First-principles data

gas-phase dissociation Si(iBu)F2 → Si(iBu)F + F / B2GP-PLYP-D3(BJ)//ωB97X-D3(BJ) (remark: not checked against measurements) / ΔE_diss(0 K): 5.20 eV
C15 CaPd2 (Fd-3m), r2SCAN structure / PBEsol + Boltzmann transport with a constant mean free path (remark: the same calculation in r2SCAN missed its lab check) / ordinary low-field Hall coefficient RH at 295 K (negative for electrons): -0.318 ×10⁻¹⁰ m³/C
silanol-terminated SiO₂(101) in the α-cristobalite structure, αOH = 4.9 OH/nm² (single silanols only), reaction O-AlMe2* + NH3 → O-AlMe(NH2)* + CH4 (co-reactant's ligand exchange; following O-H* + AlMe3 → O-AlMe2* + CH4; the grafted Al is bonded to one O and one OH of the surface), 1.63 nm² simulation cell / ωB97M-V//r²SCAN+rVV10 with a CCSD(T) cluster correction (remark: r2SCAN+rVV10 missed its lab check on barriers) / barrier height referenced to the adsorbed state: 1.08 eV / transition-state energy relative to the separated reactants: 0.10 eV / Ea,rev (from adsorbed products): 0.63 eV
the gas-phase reaction GeCl3(OEt) → GeCl3 + OEt / r²SCAN-D4//PBE0-D3(BJ) (remark: not checked against measurements) / bond dissociation enthalpy at 298 K: 327.4 kJ mol⁻¹
InGaZnO₄ quenched into the amorphous state at 270 K ps⁻¹, O atom (bonded to 3 Ga; 3.75 Å from the defect) at interstitial H (charge -1; as a hydroxyl; nearest metals In at 2.5 Å, In at 2.5 Å, In at 2.8 Å, Zn at 2.8 Å and In at 3.0 Å) / LAK on r²SCAN geometries (remark: such values missed their lab check; a learned potential made the glass; metals trap two of the electrons, and in HSE06 such forms are almost never as stable as charge +1) / ¹⁷O quadrupole coupling C_Q (eQV_zz/h): 6.07 MHz
amorphous In-Ga-Zn oxide (In:Ga:Zn = 5:1:6), O atom (bonded to 1 In, 1 Ga and 2 Zn; 2.98 Å from the defect) at an O vacancy holding one H (charge +1; as H on metal; the missing O was bonded to 1 In, 1 Ga and 2 Zn; nearest metals Zn at 1.9 Å, In at 2.0 Å, Ga at 2.9 Å, Zn at 3.5 Å and Zn at 3.6 Å) / LAK on r²SCAN geometries (remark: such values missed their lab check; a learned potential made the glass; includes a lasting rearrangement of the glass; the sign means little, as η is near 1) / ¹⁷O quadrupole coupling C_Q (eQV_zz/h): -2.89 MHz
Cl-covered Si(001)-2×1, reaction H(g) + Cl* → HCl(g) (abstraction by a radical) at a surface Si atom, 2.36 nm² cell / transition-state theory on HSE06-D3(BJ)//r²SCAN+rVV10 (remark: r2SCAN+rVV10 missed its lab check on barriers) / base-10 logarithm of the per-site rate (s⁻¹, per free site) of barrier crossing from the gas at 1 Torr and 400 °C: 3.3 / base-10 logarithm of the per-site rate (s⁻¹, per free site) of barrier crossing from the gas at 1 Torr and 600 °C: 4.0 / base-10 logarithm of the per-site rate (s⁻¹, per free site) of barrier crossing from the gas at 1 Torr and 800 °C: 4.4 / base-10 logarithm of the per-site rate (s⁻¹, per free site) of barrier crossing from the gas at 1 Torr and 1000 °C: 4.6
H_ad–Re_Mo complex, free-standing 2H-phase MoTe₂ single layer / r²SCAN+rVV10 + SOC (remark: the same atoms are lower as another defect; such values missed their lab check) / trap level Et − Ev (1−/0): 0.99 eV / trap depth Ec − Et (1−/0): 0.05 eV / vacuum-aligned ε(0/-1): -3.95 eV
polar o-Hf₀.₅Zr₀.₅O₂ with 6.25% of the cations replaced by Y and 1.56% of the O sites left vacant as compensation, (111) thin film, -1% epitaxial strain, one Hf₁₅Zr₁₅Y₂O₆₃ SQS supercell, lowest unconstrained path found for ferroelectric switching of 32 f.u. / DFT-LDA (remark: not checked against measurements; its saddle is one of uniform reversal) / polarization switching barrier: 36.4 meV per formula unit
CO adsorbate on the silicon-terminated (112) face of tetragonal-phase WSi₂ / rev-vdW-DF2 (remark: this method missed its lab check) / adsorption energy (negative values indicate binding): -0.85 eV / ΔEf (vs. CH₄(g), H₂O(g), H₂(g)): 1.90 eV
cyclic adsorbate cyclo[C(CC)CHCHC(CO)CHCH] on a Ru(101̄1) slab / rev-vdW-DF2 (remark: this method missed its lab check) / ΔEf (vs. CH₄(g), H₂O(g), H₂(g)): 7.76 eV
amorphous In-Ga-Zn oxide (In:Ga:Zn = 4:1:1), O atom (neighbours In at 2.05 Å (which has 5 O), In at 2.07 Å (5 O), In at 2.14 Å (4 O); 2.44 Å from the defect) at an O vacancy (charge 0; the missing O was bonded to 4 In; nearest metals In at 1.6 Å, In at 2.0 Å, In at 2.2 Å, In at 2.6 Å and Ga at 3.7 Å), 1 eV broadening, energy scale calibrated to ZnO's measured peak / r²SCAN with half a core hole (remark: such values missed their lab check; a learned potential made the glass; it may ionize in a larger cell) / leading-edge position of the O K-edge XAS at σ_abs = 0.25 Mb: 530.67 eV / intensity-weighted mean energy of the O K-edge absorption (528–548 eV): 538.25 eV / energy of the 1st of 5 peaks in the oxygen K-edge X-ray absorption spectrum: 532.6 eV / O K-edge NEXAFS peak energy (2nd peak out of 5): 535.9 eV / oxygen K-edge NEXAFS peak position (3rd peak out of 5): 540.4 eV / photon energy of the 4th of 5 absorption maxima at the oxygen K edge: 542.1 eV
gaseous AlMe(OMe)2, name: dimethoxo(methyl)aluminium / ωB97M-V//ωB97X-D3(BJ) / O 2p weight in the hole orbital created by vertical ionization: 76 % / H 1s weight in the hole orbital created by vertical ionization: 15 % / C 2p weight in the hole orbital created by vertical ionization: 7 % / rms radius of the hole orbital for vertical ionization: 2.1 angstrom
the aqueous equilibrium [Ni(H2O)6]²⁺ + CH4N2O ⇌ [Ni(CH4N2O)(H2O)5]²⁺ + H2O, ligand, in any protonation state: urea / PBE0-D3(BJ)/SMD//B3LYP-D4 with 12 explicit outer waters (remark: the same calculation in ωB97M-V/SMD missed its lab check; the method's mean absolute error on like measurements is 2.2 log units; a structure keeps a stray imaginary mode) / binding constant expressed as log10 K at 25 °C: 1.4
PtAl₂ (platinum dialuminide) (Fm3̄m, #225), fluorite phase, (001)[100] shear deformation with the remaining strain components free to relax / RPBE (remark: past the first instability in r2SCAN) / Cauchy shear stress at 9.6% shear strain: 2.97 GPa / Cauchy shear stress at 10.5% shear strain: 2.93 GPa / Cauchy shear stress at 14% shear strain: 1.61 GPa
cubic scandium(III) oxide (Ia3̄, #206), Hᵢ / r²SCAN with HSE06 band edges (remark: a lower state may be missing; the host's gap may be too narrow) / trap level Et − Ev (1−/1+): 3.62 eV / trap depth Ec − Et (1−/1+): 2.07 eV